Computed values

r2SCAN meta-GGA gives orthorhombic EuIrIn<sub>4</sub> (Cmcm, No. 63) a nearest neighbours (Ir–In) of 2.66 Å, a nearest neighbours (In–In) of 2.99 Å and a nearest neighbours (Eu–In) of 3.31 Å.